Computed values

amorphous InGaZnO4 of low density (5.53 g/cm³), O atom (neighbours Ga at 1.83 Å (which has 5 O), In at 2.12 Å (6 O), In at 2.13 Å (5 O)), defect-free, quenched sample 6, 1 eV broadening, energy scale calibrated to ZnO's measured peak by r2SCAN with half a core hole (remark: such values missed their lab check; a learned potential made the glass) => oxygen K-edge photoabsorption onset (defined by σ reaching 0.25 Mb) 531.89 eV, centroid energy of the O K-edge absorption spectrum between 528 and 548 eV 538.82 eV, O K-edge XANES peak energy (peak 1 of 3) 534.9 eV, energy of the 2nd of 3 peaks in the O K-edge XANES 538.4 eV, O K-edge absorption peak energy (3rd of 3 peaks) 540.4 eV
non-crystalline In-Ga oxide of metal composition In:Ga = 2:1, O atom (neighbours Ga at 2.07 Å (which has 6 O), In at 2.11 Å (6 O), In at 2.14 Å (6 O), In at 2.42 Å (7 O); 3.67 Å from the defect) at an O vacancy (charge +2; the missing O was bonded to 2 In and 2 Ga; nearest metals In at 1.8 Å, Ga at 2.1 Å, In at 2.2 Å, Ga at 2.6 Å and Ga at 3.4 Å), spectrum broadened by 1 eV, photon energies calibrated using the experimental ZnO peak by r2SCAN with half a core hole (remark: such values missed their lab check; a learned potential made the glass; includes a lasting rearrangement of the glass) => oxygen K-edge photoabsorption onset (defined by σ reaching 0.25 Mb) 531.67 eV, centroid energy of the O K-edge absorption spectrum between 528 and 548 eV 538.52 eV, O K-edge XANES peak energy (peak 1 of 2) 534.0 eV, energy of the 2nd of 2 peaks in the O K-edge XANES 538.2 eV